Formula; Symmetry; Method; Volume [Å³/atom]
CuNd2CsSe4; No. 63; HSE06; 29
TaCd2F6; No. 2; r²SCAN+rVV10; 17
CuNa3GeSi3; No. 31; r²SCAN; 21
WHf11Sc12N24; No. 164; r²SCAN; 11